Simulation summary

compound & space group & functional & formation energy from the elements [eV/atom] \\
\hline
hafnium titanium oxide HfTi₃O₅ & No. 9 & r2SCAN+U & -2.92 \\